Calculated properties

compound, theory, shortest bond from adsorbate Hf to surface N [Å], shortest bond from adsorbate Hf to surface Hf [Å], shortest bond from adsorbate H to surface Hf [Å], shortest bond from adsorbate N to surface Hf [Å], Hf-F bond length within the adsorbate [Å], Hf-H bond length within the adsorbate [Å]
HfH(NH)F adsorbed on the Hf/N termination of HfN(100), rev-vdW-DF2, 2.27, 3.14, 2.02, 2.10, 1.93, 1.96